[DD-PBE0] N on O's site in amorphous In-Ga-Zn oxide (In:Ga:Zn = 3:1:2), at an O site originally bonded to In at 2.08 Å, In at 2.16 Å, In at 2.20 Å, In at 2.28 Å (remark: a learned potential made the glass; not checked against measurements, and a related check on crystals missed; a single hole may be bound too weakly; one site in one model): donor ionization energy (+/0) = 1.47 eV, (0/−) CTL below the CBM = 1.45 eV, (+/0) CTL above the VBM = 1.63 eV, acceptor ionization energy (0/−) = 1.65 eV
[r2SCAN] α-Al2O3 in R-3c, F on O's site next to a vacancy of O, charge +1, atom: O with 4 Al at 1.88 to 1.96 Å, 2.6 Å from the defect: ground-state partial charge on oxygen from Bader analysis = -1.68 e, defect-induced change in the Bader charge on oxygen = -0.01 e
[r2SCAN] baddeleyite-type HfO2, nearest-neighbor Zr(Hf)–V(O) pair, charge +2, on the O site with 3 Hf at 2.04 to 2.14 Å: O Bader charge (one atom, 2.0 Å from the defect center) = -1.32 e, O Bader charge (one atom, 2.1 Å from the defect center) = -1.30 e, O Bader charge (one atom, 2.3 Å from the defect center) = -1.35 e, O Bader charge (one atom, 2.4 Å from the defect center) = -1.36 e, Hf Bader charge (one atom, 2.8 Å from the defect center) = 2.61 e, O Bader charge (one atom, 2.9 Å from the defect center) = -1.31 e
[RPBE//rev-vdW-DF2] the reaction SiOH* → OH* + Si* on Ru(10-11) (remark: not checked against measurements): ΔE_rxn (species adsorbed separately) = 0.74 eV
[rev-vdW-DF2] 2×1-reconstructed (100) face of silicon with each row consisting of identically oriented OH–Si–Si–H dimers, band of the antisymmetric deformation of CH3 bonded to Si (6 modes per cell) at the reacting site after the step O-H* + SiMe3(NMe2) → O-SiMe3* + HNMe2, 1.2 nm² cell (remark: the product may have lower forms): harmonic freq. (intensity-weighted avg.) = 1408 cm-1
[r2SCAN+rVV10] a-SiO2 (4.1 OH/nm²), Hf atom (in C3H9HfNO; bonded to O and N, and to 2 O of the surface) of the adsorbed product of the step (O)2Hf(NEtMe)2* + H2O → (O)2Hf(NEtMe)(OH)* + HNEtMe (earlier: Hf(NEtMe)4 binds at O-H and loses NEtMe as HNEtMe, then the grafted group loses NEtMe as HNEtMe to another O-H), coverage 0.69 per nm² (remark: one small patch, and a learned potential made the glass; the surface is metastable, as it has a lower form; the product may have lower forms): Hf–O bond length = 1.92 Å, Hf–N bond length = 2.00 Å, shortest adsorbate–surface Hf–O distance = 1.98 Å, longest adsorbate–surface Hf–O bond = 2.00 Å, z − z(top heavy atom of the adsorbate-free surface) = 0.1 Å
[r2SCAN+rVV10] 2H-MoTe2 in P63/mmc, hexagonal, O(Te): Q_Bader(O), q = 0 = -1.10 e
[HSE06] wurtzite AlN with Be on 18.8% of the cation sites and compensating vacancies on 6.25% of the N sites, stress-free, one quasi-random Al39Be9N45 cell, single domain (remark: not checked against measurements): elastic modulus C11 = 344 GPa, elastic modulus C12 = 126 GPa, elastic modulus C13 = 104 GPa, elastic modulus C33 = 323 GPa, elastic modulus C44 = 106 GPa
[transition-state theory on r2SCAN+rVV10] a-Si3N4 with 4.3 NH2/nm² and 4.3 NH/nm², MoCl5 adsorbed on a full inhibitor layer of benzotriazole (bound by benzotriazole + NH2* → C6H4N3* + NH3; 3.4 per nm²), less one molecule per cell,, 1.16 nm² cell, gas at 10 Pa (remark: not checked against measurements; one patch of a glass that a learned potential made; the slab has a lower form; with estimated vibrations): log10 of the equilibrium fractional coverage of the molecular (non-dissociated) precursor state at 400 °C, ignoring its reactions = -6.0
[PBE0-D3(BJ)] gas-phase reaction SnMe(NMe2)3 + HF → SnMeF(NMe2)2 + HNMe2 (remark: not checked against measurements; the reactants first form a complex; the barrier from the reactants' complex may be much higher): one-step activation enthalpy at 298 K relative to the separated reactants = -62.8 kJ mol⁻¹, single-step activation entropy from isolated reactants at T = 298 K, p = 1 bar = -149 J/(mol K)
[ωB97M(2)//PBE0-D3(BJ)] the gas-phase reaction In(NMe2) → In + NMe2 (remark: not checked against measurements; spin-orbit coupling is treated only roughly): bond dissociation enthalpy at 298 K = 246.7 kJ mol⁻¹
[LAK with a full core hole on r2SCAN geometries] amorphous In-Ga mixed oxide with a molar In-to-Ga ratio of 1:1, O atom (neighbours Ga at 1.84 Å (which has 4 O), Ga at 1.92 Å (4 O), In at 2.09 Å (5 O); 2.4 Å from the defect) at an O vacancy (charge +2; the missing O was bonded to 2 In and 1 Ga; nearest metals In at 2.2 Å, In at 2.2 Å, Ga at 2.3 Å, Ga at 3.5 Å and Ga at 3.5 Å), 1 eV broadening, energy scale calibrated to ZnO's measured peak (remark: such values missed their lab check; a learned potential made the glass): rising-edge energy at 0.25 Mb in the O K-edge absorption spectrum = 532.36 eV, O K-edge XAS centroid (528–548 eV) = 538.43 eV, E_peak (O K-edge XAS, peak 1 of 3) = 535.0 eV, position of the 2nd of 3 oxygen K-edge absorption peaks = 536.7 eV, O K-edge XANES peak position (peak 3 of 3) = 538.6 eV
[HISS] nitrogen-incorporated SiO2 on Si(001), Si dangling bond (backed by three Si, a model of the Pb1 centre) with added F near the interface, 0.6 Å into the Si from interface 2 (remark: one site in one model; the site was built around H, so may be tight; a lower structure may be missing; not checked against measurements): Eb(F) at constant q = 0 (vs. free F atom, Eb > 0 means bound) = 5.79 eV, energy gained on binding a free fluorine atom when the Fermi level lies at the valence band maximum of silicon = 5.79 eV, F binding energy with respect to the isolated atom, Fermi energy at the centre of the Si band gap (positive if binding is favourable) = 5.79 eV, F binding energy with respect to the isolated atom, Fermi energy at the conduction-band edge of Si (positive if binding is favourable) = 5.62 eV
[HSE06] O-vacancy center (2 adjacent O exchanged for 2 N) near the interface in model 2 of the all-amorphous SiO2-on-InGaZnO4 heterostructure, 1.3 Å into the amorphous InGaZnO4 from interface 2 (remark: one site in one model; the defect moves or rebonds away from this site; this method missed its lab check): Fermi contact coupling of 14N at the atom carrying the most spin, charge state +4 = 15.9 MHz
[r2SCAN+rVV10] Pt(111) with 0.9 F per nm² on its terrace, etch step *PtF + *F → PtF2(g) (the Pt is an adatom, and takes F from the terrace), 1.07 nm² cell (remark: not checked against measurements; its electronic state is in doubt; the open-shell product is less sure; the product is barely a minimum): energy to desorb the gaseous product = 2.62 eV
[LAK on r2SCAN geometries] amorphous In-Zn oxide (In:Zn = 1:3), In atom (bonded to 5 O; 3.69 Å from the defect) at an O vacancy holding two H (charge 0; as two H on metals; the missing O was bonded to 1 In and 3 Zn; nearest metals Zn at 2.1 Å, Zn at 2.1 Å, Zn at 2.3 Å, In at 2.3 Å and Zn at 3.2 Å) (remark: such values missed their lab check, which had only other elements; a learned potential made the glass): ¹¹⁵In nuclear quadrupole coupling constant (C_Q) = 217 MHz
[rev-vdW-DF2] reaction Rh(Me-amd)(CO)2* → Rh(Me-amd)(CO)* + CO* on Si-terminated MnP-type RhSi(011) (axes b < a < c), Me-amd: N,N'-dimethylacetamidinate (remark: the saddle has no imaginary mode on a rigid slab): Rh-C bond length in the transition state (breaking bond) = 2.36 Å, net adsorbate charge at the transition state from Bader analysis = -1.20 e, ΔZPE‡ (forward) = -0.03 eV
[ωB97M-V/SMD//B3LYP-D4] the aqueous cleavage of the Si-H bond of Si(OSiH3)3-H (a cluster model of silicon's native oxide) by acid hydrolysis with H3O⁺, 3 further explicit waters, etchant at 1 mol/L, associative path (remark: this method missed its lab check; probably too high, as the hydronium must stay beside the bond): Gibbs free energy of association of the separated reactants into the reactant complex at 25 °C = 42.0 kJ mol⁻¹, relative Gibbs energy of TS1 (Si-O formation, 25 °C, separated reactants taken as zero) = 96.2 kJ mol⁻¹, Gibbs free energy of the intermediate (adduct) relative to the separated reactants at 25 °C = 93.7 kJ mol⁻¹, G_rel of TS2 (Si-H scission, 2 H transfers, T = 25 °C, isolated reactants as zero) = 141.2 kJ mol⁻¹, ΔGPC relative to isolated reactants (T = 25 °C) = -36.7 kJ mol⁻¹
[DD-PBE0 on HSE06 geometries] 4H-SiC, C(i), 4H polytype, charge 0, spin 1, about Cs symmetry, nucleus: Si with 4 C at 1.78 to 1.89 Å, 2.64 Å from the atom with the most spin: Voronoi spin population of the atom = 0.056 electrons
[B2GP-PLYP-D3(BJ)//ωB97X-D3(BJ)] gas-phase ion-pair formation e⁻ + HfCl2(OiPr) → HfCl(OiPr)⁺ + Cl⁻ + e⁻ (remark: not checked against measurements): thermochemical threshold at 0 K = 8.25 eV
[r2SCAN+rVV10] shorted FeCAP made of (001)-oriented Pca21 Hf0.5Zr0.5O2 and W(110) electrodes, 8 cation planes thick, ordered alloy, bcc W strained to fit the film, abrupt single-domain model, polarization counted from cubic fluorite, with La in place of all the outermost cations and 1/2 O removed for each outermost cation at its top interface, polarized away from the top interface, planes counted from the interface that the polarization points away from (remark: not checked against measurements): electronic density of states D(EF) in cation layer 7 = 0.0086 per eV per cation, electronic density of states D(EF) in cation layer 8 = 0.21 per eV per cation
[r2SCAN] non-crystalline InGaZnO4, Ga atom (bonded to 4 O; 2.91 Å from the defect) at interstitial H (charge -1; as H on metal; nearest metals Zn at 1.7 Å, In at 1.8 Å, Zn at 2.8 Å, In at 2.8 Å and Ga at 2.9 Å) (remark: not checked against measurements; a learned potential made the glass; usually not the lowest form at this charge; without the cell's charged background, about 0.2 eV higher per unit of positive charge; with the core hole its sign may differ): initial-state ΔBE(Ga 1s) vs. the Ga mean in the defect-free film = 0.04 eV, ΔEB(Ga 1s, initial state) with respect to the same site in the defect-free cell = -0.09 eV
[r2SCAN+rVV10] OH-terminated a-Ta2O5 with 0.8 HF/nm² adsorbed (rearranged structure), 1.27 nm² cell (remark: from a provisional projection; one patch of a glass that a learned potential made): mean ICOHP per H-O bond, added H with 1 O neighbors = -9.37 eV, mean ICOBI per H–O bond, added H with 1 O neighbors = 0.77
[ωB97X-D3(BJ)] gaseous RuCl2⁺, quartet, cation of: ruthenium dichloride: ZPVE = 0.067 eV
[RPBE//r2SCAN+rVV10] Si(001)-(2×1) with first-layer atoms of Ge and all other surface sites capped by H, reaction B2H6(g) → BH3* + BH3(g) (dissociative adsorption) at the two atoms of one dimer (bare Ge and bare Ge), 2.36 nm² cell (remark: r2SCAN+rVV10 missed its lab check on barriers; the products lie above the transition state; the saddle covers only part of the step): activation barrier relative to the adsorbed state = 0.46 eV, relative energy of the transition state (zero = separated reactants) = 0.65 eV, overall energy barrier including desorption (largest rise from any state to a later one) = 0.94 eV
[r2SCAN + Boltzmann transport with a constant mean free path] ZrBe5 in P6/mmm, hexagonal, r2SCAN structure (remark: this method missed its lab check): single-band carrier concentration at 295 K from the absolute value of the mean RH = 0.856 ×10²² cm⁻³, Hall-effect mobility at 295 K per nm of carrier mean free path = 3.74 cm²/(V s)
[r2SCAN+rVV10] slab of Ge(111) whose top-layer atoms are each capped with one H, etch step (*Ge)3GeF + HF(g) + H2O(g) → (*Ge)2GeF2 + *GeH + H2O(g) (HF breaking the Ge-Ge back bond, with H2O as the proton's relay), 1.25 nm² cell (remark: its k-points omit Γ, so the gap may be too wide): bottom of the slab's unoccupied states relative to vacuum at the end of the step, with any evolved gas removed = -3.65 eV
[ωB97M-V/C-PCM//B3LYP-D4] aqueous reaction of water with the SiGe model cluster Ge(SiH3)2F-SiH3 that breaks the Ge–Si bond, 3 further explicit waters, in pure water, an alternative to the lowest path found, direct path with no adduct (remark: this method missed its lab check; ωB97M-V's barriers for Ge and SiGe are far above those from measured etch rates): Gibbs free energy of activation ΔG‡ at 25 °C for the greatest climb from the reactants or any previously reached minimum = 177.4 kJ mol⁻¹
[PBE0-D3(BJ)//ωB97X-D3(BJ)] gas-phase dissociative ionization e⁻ + SiCl3(NMe2) → SiCl2(NMe2) + Cl⁺ + 2 e⁻ (remark: not checked against measurements): thermochemical threshold at 0 K = 17.58 eV
[r2SCAN on r2SCAN+rVV10 geometries] bare (111)-oriented copper surface, S atom (bonded to H and C, and to Cu of the surface) of intact adsorbed BuSH, coverage 1.14 per nm²: initial-state Bader charge of S (no core hole) = 0.00 e, Bader charge on core-ionised S, counting the hole's positive charge = -0.13 e, increase in the adsorbate's Bader electron population with the core hole (an overestimate of the charge transfer) = 0.61
[transition-state theory on r2SCAN+rVV10] TiN(111) with a full monolayer of O at the next-layer N lattice sites and 1/3 ML H bonded to O, bis(cyclopentadienyl)dihydridomolybdenum adsorbed, 0.93 nm² cell (remark: not checked against measurements): Arrhenius activation energy of molecular desorption at 250 °C = 0.97 eV, log10 of the prefactor of molecular desorption in s⁻¹ at 250 °C = 17.5, log10 of the rate coefficient for molecular desorption in s⁻¹ at 150 °C = 5.9, log10 of the rate coefficient for molecular desorption in s⁻¹ at 250 °C = 8.1, log10 of the rate coefficient for molecular desorption in s⁻¹ at 350 °C = 9.6, log10 of the rate coefficient for molecular desorption in s⁻¹ at 450 °C = 10.7
[r2SCAN+rVV10] glassy Si2N2O, reaction Si-O + H2 → Si-H + H-O of one molecule with one Si-O bond, at one 1.64 Å bond picked as typical, with the attacked Si bonded to 1 O and 3 N, and the leaving O to 2 Si at an angle of 157° to the bond (remark: this method missed its lab check on reaction energies; a learned potential made the glass): energy of reaction from the separated gas molecule and glass, negative when energetically favored = 1.82 eV